ωB97M-V//ωB97X-D3(BJ) predicts that the gas-phase dissociation BF3(OMe2)⁺ (in loosely held pieces) → BF2(OMe2)⁺ + F (remark: not checked against measurements) has a dissociation energy at 0 K of 2.13 eV.